DFT results

r2SCAN gives PtNiLa2 [P2_1/m] a plasma energy ħω_p of 4.65 eV, a r.m.s. Fermi speed of 5.12 ×10⁵ m/s, a product of resistivity and mean free path of 12.4 ×10⁻¹⁶ Ω m², a lowest Drude plasma frequency of 3.87 eV, a maximum plasma frequency of 5.30 eV and a ρ × λ (best axis) of 9.59 ×10⁻¹⁶ Ω m².
r2SCAN predicts that Y6CN2S2 [C2/m] has a plasma energy ħω_p of 3.09 eV, a r.m.s. Fermi speed of 4.83 ×10⁵ m/s, a product of resistivity and mean free path of 26.0 ×10⁻¹⁶ Ω m², a lowest Drude plasma frequency of 2.56 eV, a maximum plasma frequency of 3.36 eV and a ρ × λ (best axis) of 22.6 ×10⁻¹⁶ Ω m².
r2SCAN+rVV10 predicts that Bi2AuPr [P4/nmm] has a plasma energy ħω_p of 4.81 eV, a r.m.s. Fermi speed of 8.56 ×10⁵ m/s, a product of resistivity and mean free path of 20.8 ×10⁻¹⁶ Ω m², a lowest Drude plasma frequency of 3.24 eV, a maximum plasma frequency of 5.42 eV and a ρ × λ (best axis) of 17.6 ×10⁻¹⁶ Ω m².
r2SCAN gives Co3Fe5 [Pmmm] a plasma energy ħω_p of 6.06 eV, a r.m.s. Fermi speed of 7.33 ×10⁵ m/s, a product of resistivity and mean free path of 12.7 ×10⁻¹⁶ Ω m², a lowest Drude plasma frequency of 6.02 eV, a maximum plasma frequency of 6.11 eV and a ρ × λ (best axis) of 11.9 ×10⁻¹⁶ Ω m².
r2SCAN gives Ga2Cu2Mn4N [P4/mmm] a plasma energy ħω_p of 2.23 eV, a r.m.s. Fermi speed of 2.68 ×10⁵ m/s and a product of resistivity and mean free path of 28.7 ×10⁻¹⁶ Ω m².
r2SCAN gives Al4Pd2La3 [C2/m] a plasma energy ħω_p of 2.91 eV, a r.m.s. Fermi speed of 3.31 ×10⁵ m/s, a product of resistivity and mean free path of 21.4 ×10⁻¹⁶ Ω m², a lowest Drude plasma frequency of 2.64 eV, a maximum plasma frequency of 3.05 eV and a ρ × λ (best axis) of 20.3 ×10⁻¹⁶ Ω m².
r2SCAN predicts that SrAu2In4 [Cmmm] has a plasma energy ħω_p of 5.83 eV, a r.m.s. Fermi speed of 10.0 ×10⁵ m/s, a product of resistivity and mean free path of 15.4 ×10⁻¹⁶ Ω m², a lowest Drude plasma frequency of 4.30 eV, a maximum plasma frequency of 6.70 eV and a ρ × λ (best axis) of 12.4 ×10⁻¹⁶ Ω m².
r2SCAN predicts that Sc5ZrPt4 [P4/mmm] has a plasma energy ħω_p of 5.19 eV, a r.m.s. Fermi speed of 5.60 ×10⁵ m/s, a product of resistivity and mean free path of 11.2 ×10⁻¹⁶ Ω m², a lowest Drude plasma frequency of 3.00 eV, a maximum plasma frequency of 5.99 eV and a ρ × λ (best axis) of 8.79 ×10⁻¹⁶ Ω m².
r2SCAN predicts that Y2Zn16In [R3m] has a plasma energy ħω_p of 4.37 eV, a r.m.s. Fermi speed of 7.87 ×10⁵ m/s, a product of resistivity and mean free path of 21.3 ×10⁻¹⁶ Ω m², a lowest Drude plasma frequency of 4.20 eV, a maximum plasma frequency of 4.70 eV and a ρ × λ (best axis) of 19.2 ×10⁻¹⁶ Ω m².
r2SCAN gives SnIn [P4/mmm] a plasma energy ħω_p of 9.67 eV, a r.m.s. Fermi speed of 14.0 ×10⁵ m/s, a product of resistivity and mean free path of 7.72 ×10⁻¹⁶ Ω m², a lowest Drude plasma frequency of 8.99 eV, a maximum plasma frequency of 9.99 eV and a ρ × λ (best axis) of 7.35 ×10⁻¹⁶ Ω m².
r2SCAN predicts that hexagonal barium vanadium sulfide [P6_3/mmc] has a plasma energy ħω_p of 1.70 eV, a r.m.s. Fermi speed of 2.44 ×10⁵ m/s, a product of resistivity and mean free path of 43.5 ×10⁻¹⁶ Ω m², a lowest Drude plasma frequency of 0.93 eV, a maximum plasma frequency of 2.64 eV and a ρ × λ (best axis) of 18.5 ×10⁻¹⁶ Ω m².
r2SCAN predicts that In3Pt2Pd7 [Fmmm] has a plasma energy ħω_p of 4.95 eV, a r.m.s. Fermi speed of 6.11 ×10⁵ m/s, a product of resistivity and mean free path of 13.0 ×10⁻¹⁶ Ω m², a lowest Drude plasma frequency of 4.48 eV, a maximum plasma frequency of 5.68 eV and a ρ × λ (best axis) of 9.88 ×10⁻¹⁶ Ω m².
r2SCAN predicts that Mn2Ge [I4/mmm] has a plasma energy ħω_p of 2.94 eV, a r.m.s. Fermi speed of 3.11 ×10⁵ m/s, a product of resistivity and mean free path of 18.8 ×10⁻¹⁶ Ω m², a lowest Drude plasma frequency of 2.01 eV, a maximum plasma frequency of 3.31 eV and a ρ × λ (best axis) of 15.3 ×10⁻¹⁶ Ω m².
r2SCAN gives Rh4VMg3 [P4/mmm] a plasma energy ħω_p of 3.68 eV, a r.m.s. Fermi speed of 3.81 ×10⁵ m/s, a product of resistivity and mean free path of 15.9 ×10⁻¹⁶ Ω m², a lowest Drude plasma frequency of 2.10 eV, a maximum plasma frequency of 4.25 eV and a ρ × λ (best axis) of 11.9 ×10⁻¹⁶ Ω m².
r2SCAN gives Ti5Ta2Nb4 [C2/m] a plasma energy ħω_p of 3.44 eV, a r.m.s. Fermi speed of 2.33 ×10⁵ m/s, a product of resistivity and mean free path of 10.6 ×10⁻¹⁶ Ω m², a lowest Drude plasma frequency of 2.48 eV, a maximum plasma frequency of 4.27 eV and a ρ × λ (best axis) of 7.02 ×10⁻¹⁶ Ω m².
r2SCAN gives La2FeAl4Ge2 [I4/mmm] a plasma energy ħω_p of 2.22 eV, a r.m.s. Fermi speed of 3.75 ×10⁵ m/s, a product of resistivity and mean free path of 40.9 ×10⁻¹⁶ Ω m², a lowest Drude plasma frequency of 1.52 eV, a maximum plasma frequency of 2.50 eV and a ρ × λ (best axis) of 33.8 ×10⁻¹⁶ Ω m².